Simulation summary

β-silicon nitride, In$_{\mathrm{Si}}$, charge state -1, free-carrier scattering neglected, defect concentration 1 × 10²⁰ cm⁻³, directionally averaged; HSE06 (partly with r2SCAN force constants) + T-matrix and Boltzmann transport (remark: the same calculation in r2SCAN missed its lab check on dopants that give free carriers; the defect's scattering is probably a little low; may not be converged in the phonon mesh; this method makes the pure crystal's conductivity far too high); 1/κ$_{defective}$ − 1/κ$_{pristine}$ at 300 K: 11 m K/kW